First-principles data

At the PBE level, Co<sub>2</sub>Ni<sub>4</sub>Pd [No. 166] (-1.2% biaxial strain in the (0001) plane) shows a lattice strain perpendicular to the (0001) planes of 0.735 %.

At the PBEsol level, SiGe [R-3m] (-0.75% biaxial strain in the (0001) plane) shows a lattice strain perpendicular to the (0001) planes of 0.322 %.

According to r²SCAN+rVV10, ordered Sn<sub>1.5</sub>Si<sub>0.5</sub>C [No. 156] (-1.2% biaxial strain in the (0001) plane) has a lattice strain perpendicular to the (0001) planes of -0.044 %.

At the PBE+D3(BJ) level, mitrofanovite Pt<sub>3</sub>Te<sub>4</sub> (+1% biaxial strain in the (0001) plane) shows a lattice strain perpendicular to the (0001) planes of -1.155 %.

At the r²SCAN+D3(BJ) level, MoSe<sub>2</sub>Te<sub>2</sub>W [No. 187] (-0.5% biaxial strain in the (0001) plane) shows a lattice strain perpendicular to the (0001) planes of 0.234 %.

At the PBEsol level, RhCo [P-6m2] (+1% biaxial strain in the (0001) plane) shows a lattice strain perpendicular to the (0001) planes of -0.577 %.

At the PBE level, Cr3FeSi4 [R3] (+2.4% biaxial strain in the (0001) plane) shows a lattice strain perpendicular to the (0001) planes of -1.572 %.

According to PBE, FeNiPt [No. 156] (-0.5% biaxial strain in the (0001) plane) has a lattice strain perpendicular to the (0001) planes of 0.362 %.

According to PBEsol, AgIn<sub>2</sub>NiPd [No. 156] (-0.75% biaxial strain in the (0001) plane) has a lattice strain perpendicular to the (0001) planes of 0.592 %.

At the PBE+D3(BJ) level, ordered Zr<sub>0.5</sub>Ti<sub>0.5</sub>S<sub>2</sub> [No. 164] (+1.2% biaxial strain in the (0001) plane) shows a lattice strain perpendicular to the (0001) planes of -0.451 %.

At the PBEsol level, MgCdNF [P3m1] (+3% biaxial strain in the (0001) plane) shows a lattice strain perpendicular to the (0001) planes of -3.546 %.

At the PBE level, C<sub>2</sub>Hf<sub>3</sub>N<sub>3</sub>Zr<sub>2</sub> [No. 160] (+1.6% biaxial strain in the (0001) plane) shows a lattice strain perpendicular to the (0001) planes of -0.956 %.

According to PBE+D3(BJ), 6H-CdI<sub>2</sub> [No. 164] (-3% biaxial strain in the (0001) plane) has a lattice strain perpendicular to the (0001) planes of 2.246 %.

According to PBEsol, alpha-quartz BeF2 [P3121] (+0.75% biaxial strain in the (0001) plane) has a lattice strain perpendicular to the (0001) planes of -0.116 %.

According to PBEsol, Ge3Si7 [R3m] (+1% biaxial strain in the (0001) plane) has a lattice strain perpendicular to the (0001) planes of -0.415 %.

At the r2SCAN level, Mn<sub>2</sub>Ti Laves phase (-0.75% biaxial strain in the (0001) plane) shows a lattice strain perpendicular to the (0001) planes of 0.749 %.

At the PBE level, ordered Ta<sub>0.75</sub>Nb<sub>0.25</sub>Co<sub>2</sub> [No. 160] (+3% biaxial strain in the (0001) plane) shows a lattice strain perpendicular to the (0001) planes of -2.039 %.

According to PBEsol, Al<sub>2</sub>NP [No. 156] (+0.5% biaxial strain in the (0001) plane) has a lattice strain perpendicular to the (0001) planes of -0.254 %.

According to PBE+D3(BJ), GaInSSe [No. 156] (+2.4% biaxial strain in the (0001) plane) has a lattice strain perpendicular to the (0001) planes of -1.681 %.

At the PBE level, K<sub>3</sub>OS<sub>2</sub> [No. 143] (+0.8% biaxial strain in the (0001) plane) shows a lattice strain perpendicular to the (0001) planes of -0.577 %.

At the r²SCAN+D3(BJ) level, 3R-GaSe (+1.2% biaxial strain in the (0001) plane) shows a lattice strain perpendicular to the (0001) planes of -0.811 %.

At the PBEsol level, HfMoN<sub>2</sub> [No. 187] (-1% biaxial strain in the (0001) plane) shows a lattice strain perpendicular to the (0001) planes of 0.909 %.

According to LDA, N<sub>2</sub>SrZr [No. 166] (-2.4% biaxial strain in the (0001) plane) has a lattice strain perpendicular to the (0001) planes of 1.107 %.

According to PBEsol, FeSb<sub>2</sub>Sc<sub>6</sub> [No. 189] (-2% biaxial strain in the (0001) plane) has a lattice strain perpendicular to the (0001) planes of 1.918 %.